DFT-HSE06 run on zincblende ZnS, P on the S site, overall spin moment 0 μB when the defect charge is +1, 1 μB when it is 0 (remark: one vibration describes it poorly; such values missed their lab check) finished: ħω_eff, charge state q = +1, along the +1/0 configuration coordinate = 32 meV, Huang–Rhys factor S for relaxation in charge state 0 from the geometry of charge state +1 = 110, ħω_eff, charge state q = 0, along the +1/0 configuration coordinate = 26 meV
DD-r2SCAN run on zincblende GaAs, Sn on the As site, overall spin moment 1 μB when the defect charge is 0, 0 μB when it is -1 (remark: such values missed their lab check) finished: ħω_eff, charge state q = 0, along the 0/-1 configuration coordinate = 15 meV, E_rel (q = -1, from the q = 0 geometry) = 0.13 eV, Huang–Rhys factor S for relaxation in charge state -1 from the geometry of charge state 0 = 6.5, ħω_eff, charge state q = -1, along the 0/-1 configuration coordinate = 20 meV, spectral width of the emission at T = 0 K (e⁻ capture, initial q = 0) = 0.14 eV
DFT-r2SCAN run on β-Ga2O3 (C2/m, no. 12), pair made of a Ga monovacancy and F on the O site, Ga site with 4 O neighbours at a mean 1.84 Å and O site with 3 Ga neighbours at a mean 1.91 Å, magnetic moment 1 μ_B at q = -1 and 0 μ_B at q = -2, metastable configuration at q = -1 (remark: such values missed their lab check) finished: ħω_eff, charge state q = -1, along the -1/-2 configuration coordinate = 30 meV, E_rel (q = -2, from the q = -1 geometry) = 1.04 eV, Huang–Rhys factor S for relaxation in charge state -2 from the geometry of charge state -1 = 22, ħω_eff, charge state q = -2, along the -1/-2 configuration coordinate = 40 meV, spectral width of the emission at T = 0 K (e⁻ capture, initial q = -1) = 0.57 eV
DFT-r2SCAN run on wurtzite GaN (P63mc, no. 186), pair made of a F interstitial and Li on the Ga site, overall spin moment 0 μB when the defect charge is +1, 1 μB when it is 0 (remark: the same atoms are lower as another defect; the spin is unsure; may be a broken-symmetry spin state; one charge would lose its carrier to a band; such values missed their lab check) finished: ħω_eff, charge state q = +1, along the +1/0 configuration coordinate = 24 meV, E_rel (q = 0, from the q = +1 geometry) = 0.48 eV, Huang–Rhys factor S for relaxation in charge state 0 from the geometry of charge state +1 = 14, ħω_eff, charge state q = 0, along the +1/0 configuration coordinate = 27 meV
DFT-HSE06 run on tetragonal rutile SnO2, Sc on the Sn site, overall spin moment 1 μB when the defect charge is 0, 0 μB when it is -1 (remark: such values missed their lab check) finished: ħω_eff, charge state q = 0, along the 0/-1 configuration coordinate = 27 meV, E_rel (q = -1, from the q = 0 geometry) = 1.28 eV, Huang–Rhys factor S for relaxation in charge state -1 from the geometry of charge state 0 = 35, ħω_eff, charge state q = -1, along the 0/-1 configuration coordinate = 32 meV, spectral width of the emission at T = 0 K (e⁻ capture, initial q = 0) = 0.54 eV
DD-r2SCAN run on bixbyite In2O3, pair made of an O monovacancy and Mg on the In site, In site with 6 O ligands, mean bond length 2.19 Å, net spin moment 1 μB when the charge is +2 and 0 μB when it is +1, metastable geometry at charge +1 (remark: such values missed their lab check) finished: ħω_eff, charge state q = +2, along the +2/+1 configuration coordinate = 29 meV, E_rel (q = +1, from the q = +2 geometry) = 1.46 eV, Huang–Rhys factor S for relaxation in charge state +1 from the geometry of charge state +2 = 36, ħω_eff, charge state q = +1, along the +2/+1 configuration coordinate = 38 meV, spectral width of the emission at T = 0 K (e⁻ capture, initial q = +2) = 0.55 eV